Simulation summary

compound; symmetry; functional; mn* parallel to the (001) plane [m_e]; me*[001] [m_e]
TlBiMg2O6; R3; r2SCAN; 0.31; 0.34